Simulation summary

| Formula | Symmetry | Case | Method | Theoretical band gap [eV] |
|---|---|---|---|---|
| Sn3GeO8 | P2 | +2% uniaxial strain along [010], other dimensions held | DFT (LDA) | 1.0 |